Computed values

| Crystal | Symmetry | Functional | Remark | Energy of mixing from Na2Ag2TeSe and Na2Au2TeSe in the P4mm structure [meV/atom] |
|---|---|---|---|---|
| AuAg3Na4Te2Se2 | Fmm2 | HSE06 | doubtful: it includes the strain energy of another functional's geometry | -3.400 |